At the HSE06 level, NaCaIrH6 (P4/nmm) shows a calculated VBM–CBM gap of 4.78 eV. According to HSE06, GeSc<sub>2</sub>Te<sub>4</sub> (Fd-3m) has an effective mass of electrons of 0.39 m₀. At the LDA level, Ni3In2Bi (P6/mmm) (P6/mmm order with 67% unlike pairs) (remark: doubtful: a label or description may not fit the structure that was computed) shows a near-Fermi-level density of states (DOS, window half-width ≈ 0.4 eV) of 0.675 states/eV per atom. According to r2SCAN, MnPd<sub>3</sub>Zn<sub>4</sub> (P4/mmm) (-2% equibiaxial strain in (001)) has a near-Fermi-level density of states (DOS, window half-width ≈ 0.2 eV) of 0.425 states/eV per atom, a spin polarisation in the vicinity of the Fermi level of -12.88 % and a largest local magnetic moment (spin contribution) of 3.472 μ_B.